Calculations on Zn incorporated on the Cu sublattice (ZnCu) (8-fold site) in orthorhombic Sr₅Cu₃ [Fmmm] (1 in 12) with r2SCAN meta-GGA yield a substitution energy of -0.57 eV.
Calculations on Pd incorporated on the Cu sublattice (PdCu) (site 2 of 2) in tetragonal PtCu₃ [I4/mmm] (1 in 24) with PET-OMat-S (machine-learned potential) yield a substitution energy of 0.08 eV.